Simulation summary

Si(100)-(2×1) with the dangling bond of each dimer atom saturated by H, band of the symmetric B-Cl stretch of Cl bonded to B (mixed with the motion of the slab's own bonds; Si-B stretch of B bonded to two Cl and Si; one mode per cell) at the reacting site after the step Si-H* + BCl3 → Si-BCl2* + HCl, cell covering 1.2 square nanometres
functional: PBEsol
remark: the product may have lower forms; less sure, as it couples to atoms that were held
wave number (harmonic): 436 cm⁻¹

hydroxylated m-ZrO2(-111) with 4.5 bridging OH/nm², band of the bend of OH bonded to Hf and Zr (mixed with the Hf-O stretch of OH bonded to Hf and Zr; the 3rd highest in wavenumber of 3 such; one mode per cell) at the reacting site after the step O-H* + HfCl4 → O-HfCl3* + HCl, cell covering 1.3 square nanometres
functional: PBEsol
remark: such values missed their lab check in r2SCAN+rVV10; the product may have lower forms
wave number (harmonic): 464 cm⁻¹

monoclinic HfO2 in P21/c, Sn on Hf's site next to interstitial O, charge +2, C1 symmetry, local vibrational mode: the only one
functional: HSE06 at r2SCAN's lattice
remark: its lab check passed, but had no case like this; may lie within the host's longitudinal optical band
wave number within the harmonic approximation: 960 cm⁻¹

α-cristobalite SiO2(101) surface with 4.9 single silanol groups per nm², band of the torsion of OH bonded to Si (the higher in wavenumber of 2 such; one mode per cell) at the reacting site after the step O-Hf(C5H5)(NMe2)2* → O-HfH(C5H5)(NMe2)* + MeN=CH2 (earlier: HfCp(NMe2)3 binds at O-H and loses NMe2 as HNMe2), cell covering 1.6 square nanometres
functional: r2SCAN+rVV10
remark: such values missed their lab check in r2SCAN+rVV10; the product may have lower forms; less sure, as it couples to atoms that were held
wave number (harmonic): 571 cm⁻¹
harmonic frequency with H replaced by D: 411 cm⁻¹

zinc-blende Si0.5Ge0.5 in F-43m, fluorine-oxygen pair (F(i)–O(i)), an ordered alloy, charge -1, Cs symmetry, local vibrational mode: the highest of 7 found about its light atoms, mainly a stretch of Si-O
functional: r²SCAN
remark: the defect has a further local mode, which wasn't calculated
wave number within the harmonic approximation: 939 cm⁻¹
harmonic vibrational frequency (64-site supercell, single k-point): 945 cm⁻¹
harmonic frequency ω with the defect oxygen atom labeled as ¹⁸O instead of ¹⁶O: 900 cm⁻¹
harmonic wavenumber for ²⁸Si → ³⁰Si substitution at a site 1.63 Å from the O atom of the defect: 931 cm⁻¹

β-Ga2O3, beryllium-hydrogen pair (Be(Ga)–H(i)), charge 0, at a 4-fold site of Ga, Cs symmetry, local vibrational mode: the 2nd highest of 3, a bend or wag of H across its bond to O
functional: RPBE at r2SCAN's lattice
wave number within the harmonic approximation: 959 cm⁻¹

wurtzite BeO in P63mc, interstitial H, charge +1, C3v symmetry, local vibrational mode: the only one, mainly a stretch of O-H
functional: r²SCAN
wave number within the harmonic approximation: 3873 cm⁻¹
harmonic frequency with the defect's H replaced by D: 2810 cm⁻¹
harmonic vibrational frequency with ¹⁸O substituted for ¹⁶O at an O site 0.96 Å from the defect H atom: 3862 cm⁻¹

InGaZnO4 in P2/m, vacancy of Ga next to interstitial H, Ga and Zn ordered in rows, charge -2, Cs symmetry, local vibrational mode: the 2nd highest of 3, a bend or wag of H across its bond to O
functional: PBEsol at r2SCAN's lattice
wave number within the harmonic approximation: 966 cm⁻¹

2H-WSe2, nitrogen-hydrogen pair (N(Se)–H(i)), 2H polytype, at the measured lattice, charge 0, C3v symmetry, local vibrational mode: the 2nd highest of 5, a bend or wag of H across its bond to N, 2-fold degenerate
functional: r²SCAN
wave number within the harmonic approximation: 907 cm⁻¹
ω_harm (reduced displacement set for functional comparison): 910 cm⁻¹
harmonic frequency with the defect's H replaced by D: 689 cm⁻¹
harmonic LVM frequency (defect nitrogen as ¹⁵N instead of ¹⁴N): 904 cm⁻¹

gaseous RhOCl2⁻, triplet, anion of: dichlorooxorhodium
functional: ωB97X-D3(BJ)
harmonic wave number ν̃ of vibration 1 of 6 in order of increasing energy: 88 cm⁻¹
harmonic wave number ν̃ of vibration 2 of 6 in order of increasing energy: 118 cm⁻¹
harmonic wave number ν̃ of vibration 3 of 6 in order of increasing energy: 119 cm⁻¹
harmonic wave number ν̃ of vibration 4 of 6 in order of increasing energy: 290 cm⁻¹
harmonic wave number ν̃ of vibration 5 of 6 in order of increasing energy: 327 cm⁻¹
harmonic wave number ν̃ of vibration 6 of 6 in order of increasing energy: 970 cm⁻¹

β-Si3N4, silicon-site boron (BSi), charge -1, Cs symmetry, local vibrational mode: the 3rd highest of 3, mostly of atoms other than the defect's B, in a phonon gap
functional: PBEsol at r2SCAN's lattice
remark: its lab check passed, but had no case like this; may lie within the host's longitudinal optical band
wave number within the harmonic approximation: 790 cm⁻¹

4H-SiC, silicon-hydrogen pair (Si(C)–H(i)), 4H polytype, charge +1, Cs symmetry, local vibrational mode: the 2nd highest of 3
functional: HSE06 at r2SCAN's lattice
wave number within the harmonic approximation: 1054 cm⁻¹

OH/H-terminated Ge(100)-(2×1) (one of each per dimer, all OH on the same side of the dimer row), band of the Mo-O stretch of O bonded to Ge and Mo (mixed with the Ge-O stretch of O bonded to Ge and Mo; one mode per cell) at the reacting site after the step O-H* + MoO2Cl2 → O-MoO2Cl* + HCl, cell covering 1.3 square nanometres
functional: r2SCAN+rVV10
remark: the product may have lower forms
wave number (harmonic): 772 cm⁻¹
harmonic frequency with H replaced by D: 774 cm⁻¹

MgO in Fm-3m, B on Mg's site next to B on Mg's site, charge 0, C2 symmetry, local vibrational mode: the 3rd highest of 6, shared by the defect's B and B
functional: RPBE at r2SCAN's lattice
remark: its lab check passed, but had no case like this; the structure may be metastable in r2SCAN
wave number within the harmonic approximation: 820 cm⁻¹

rhombohedral AlLaO3 in R-3c, nitrogen-vacancy pair (NO–VLa), charge +2, C1 symmetry, local vibrational mode: the highest of 3 found about its light atoms
functional: RPBE at r2SCAN's lattice
remark: its lab check passed, but had no case like this; the structure may be metastable in r2SCAN; further local modes may be missing
wave number within the harmonic approximation: 1130 cm⁻¹

bare Ru(0001) surface, band of the in-plane vibration of H bonded to three Ru (the lower in wavenumber of 2 such; one mode per cell) at the reacting site after the step EtSH → SEt* + H* (EtSH dissociates at a bond to H), cell covering 1.0 square nanometres
functional: r2SCAN+rVV10
remark: such values missed their lab check in r2SCAN+rVV10; the product may have lower forms
wave number (harmonic): 763 cm⁻¹
harmonic frequency with H replaced by D: 540 cm⁻¹

AlN(10-10) passivated with one NH2 group on every outermost Al and one H atom on every outermost N, band of the antisymmetric C-H stretch of CH3 bonded to Si (6 modes per cell) at the reacting site after the step N-H* + SiMe3(NMe2) → N-SiMe3* + HNMe2, cell covering 0.9 square nanometres
functional: rev-vdW-DF2
remark: the product may have lower forms
mean harmonic wavenumber weighted by IR intensity: 3003 cm⁻¹

hydroxylated α-Al2O3(0001) slab bearing 15.3 bridging OH per square nanometer of surface, band of the bend of OH bonded to two Al (the highest in wavenumber of 4 such; one mode per cell) at the reacting site before the step O-H* + SiMe3Cl → O-SiMe3* + HCl, cell covering 1.4 square nanometres
functional: HSE06-D3(BJ)
remark: such values missed their lab check in r2SCAN+rVV10
wave number (harmonic): 977 cm⁻¹

2H-MoS2, oxygen-hydrogen pair (O(S)–H(i)), 2H polytype, at the measured lattice, charge +1, C3v symmetry, local vibrational mode: the 2nd highest of 3, a bend or wag of H across its bond to O, 2-fold degenerate
functional: HSE06
wave number within the harmonic approximation: 818 cm⁻¹

C in Fd-3m, interstitial O, charge 0, C2 symmetry, local vibrational mode: the highest of 2 found about its light atoms, an asymmetric C-O-C stretch
functional: PBEsol at r2SCAN's lattice
wave number within the harmonic approximation: 1904 cm⁻¹

clean AlAs(110), band of the bend of AsH bonded to three Al (the higher in wavenumber of 2 such; one mode per cell) at the reacting site after the step AsH2C(CH3)3(g) → AsHC(CH3)3* + H* (at two bonded surface atoms (bare Al and bare As)), cell covering 1.4 square nanometres
functional: PBEsol
remark: the product may have lower forms
wave number (harmonic): 552 cm⁻¹

wurtzite ZnO in P63mc, interstitial O, charge 0, C1 but nearly Cs symmetry, local vibrational mode: the 4th highest of 4, in a phonon gap
functional: r²SCAN
remark: its lab check passed, but had no case like this
wave number within the harmonic approximation: 308 cm⁻¹
harmonic frequency ω with the defect oxygen atom labeled as ¹⁸O instead of ¹⁶O: 303 cm⁻¹
localized-mode frequency in the harmonic approximation with an O at 1.47 Å from the defect's O labeled as ¹⁸O rather than ¹⁶O: 304 cm⁻¹

ordered Hf0.5Zr0.5O2 in Pc, hydrogen-hydrogen pair (H(i)–H(i)), polar orthorhombic phase, Hf and Zr in alternate (001) planes, charge 0, C1 symmetry, local vibrational mode: the 3rd highest of 4, mainly a rattling of the whole H2 molecule
functional: r²SCAN
wave number within the harmonic approximation: 964 cm⁻¹

bixbyite In2O3 in Ia-3, vacancy of In next to interstitial H, charge -2, C1 symmetry, local vibrational mode: the highest of 3, mainly a stretch of O-H
functional: r²SCAN
remark: rough, as the stretch pulls hard on its neighbours
wave number within the harmonic approximation: 3311 cm⁻¹
harmonic frequency with the defect's H replaced by D: 2413 cm⁻¹
harmonic vibrational frequency with ¹⁸O substituted for ¹⁶O at an O site 0.99 Å from the defect H atom: 3300 cm⁻¹